At the G0W0 from r2SCAN level, Na5(CN2)2(N3) (space group I4/mmm) (start: r²SCAN) shows a minimum over k of Ec(k) − Ev(k) in r2SCAN-based G0W0 of 5.55 eV and an energy of the minimum direct gap above Eg in r²SCAN-based G₀W₀ of 0.00 eV.

At the G0W0 from r2SCAN level, BaPb3S4 (space group Pm-3m) (start: r²SCAN) shows a minimum over k of Ec(k) − Ev(k) in r2SCAN-based G0W0 of 1.28 eV and an energy of the minimum direct gap above Eg in r²SCAN-based G₀W₀ of 0.00 eV.

According to G0W0 from r2SCAN, spinel CdRh2O4 has a minimum over k of Ec(k) − Ev(k) in r2SCAN-based G0W0 of 2.17 eV and an energy of the minimum direct gap above Eg in r²SCAN-based G₀W₀ of 0.00 eV.

At the G0W0 from r2SCAN level, Sc2ZrO5 (space group Cmcm) shows a minimum over k of Ec(k) − Ev(k) in r2SCAN-based G0W0 of 7.12 eV and an energy of the minimum direct gap above Eg in r²SCAN-based G₀W₀ of 0.15 eV.